Simulation summary

## NiAl in Pm-3m, no. 221, phosphorus hopping between interstitial positions, highest saddle point for 3D diffusion, P coordinated by 6 Ni and 3 Al, host Al displaced from lattice sites
r²SCAN results
shortest P-Ni interatomic distance: 2.05 Å
shortest P-Al interatomic distance: 2.13 Å
distance from P to the nearest ideal Al lattice site (vacant): 1.17 Å
site-to-site distance d for the P jump: 1.22 Å